Simulation summary

Ca4ZrTi3Si4O20 in P-1 / DFT-r2SCAN / electronic permittivity: 3.91 / ionic permittivity: 23.2 / refractive index: 1.98 / birefringence: 0.173 / reflectance below the gap: 0.108 / electronic polarisability: 44.4 Å³ per formula unit
Mg3Ga2Se6 in R3 / DFT-HSE06 / electronic permittivity: 5.10 / refractive index: 2.26 / birefringence: 0.009 / reflectance below the gap: 0.149 / electronic polarisability: 39.5 Å³ per formula unit
SrCu2O3 in Cmmm / DFT-HSE06 / electronic permittivity: 4.57 / refractive index: 2.14 / birefringence: 0.587 / reflectance below the gap: 0.132 / electronic polarisability: 10.3 Å³ per formula unit
luzonite-type InGa3P4 / DFT-HSE06 / electronic permittivity: 9.04 / refractive index: 3.01 / birefringence: 0.000 / reflectance below the gap: 0.251 / electronic polarisability: 30.0 Å³ per formula unit
K6InTe4Cl in P63mc / DFT-HSE06 / electronic permittivity: 3.92 / refractive index: 1.98 / birefringence: 0.019 / reflectance below the gap: 0.108 / electronic polarisability: 51.5 Å³ per formula unit
monoclinic GeAs / r²SCAN and r²SCAN+rVV10 / electronic permittivity: 13.1 / ionic permittivity: 0.82 / refractive index: 3.62 / birefringence: 0.228 / reflectance below the gap: 0.321 / electronic polarisability: 9.02 Å³ per formula unit
ZnAu2O4 in I41/amd / DFT-r2SCAN / electronic permittivity: 5.57 / ionic permittivity: 2.67 / refractive index: 2.36 / birefringence: 0.582 / reflectance below the gap: 0.164 / electronic polarisability: 14.3 Å³ per formula unit
Li2SnF6 in P42/mnm / DFT-r2SCAN / electronic permittivity: 2.11 / ionic permittivity: 4.23 / refractive index: 1.45 / birefringence: 0.019 / reflectance below the gap: 0.034 / electronic polarisability: 6.50 Å³ per formula unit
ZrP2S7 in Fddd / DFT-HSE06 / electronic permittivity: 5.09 / refractive index: 2.26 / birefringence: 0.333 / reflectance below the gap: 0.149 / electronic polarisability: 33.0 Å³ per formula unit
Ba3CoSb2O9 in P-3m1 / DFT-HSE06 / electronic permittivity: 4.23 / refractive index: 2.06 / birefringence: 0.019 / reflectance below the gap: 0.119 / electronic polarisability: 25.5 Å³ per formula unit
CaNb3O8 in Cm / DFT-HSE06 / electronic permittivity: 7.59 / refractive index: 2.76 / birefringence: 0.574 / reflectance below the gap: 0.219 / electronic polarisability: 28.3 Å³ per formula unit
Ag4TiS4 in I-42m / DFT-r2SCAN (remark: has imaginary modes) / electronic permittivity: 7.08 / refractive index: 2.66 / birefringence: 0.108 / reflectance below the gap: 0.206 / electronic polarisability: 31.3 Å³ per formula unit / highest polar longitudinal frequency: 417 cm-1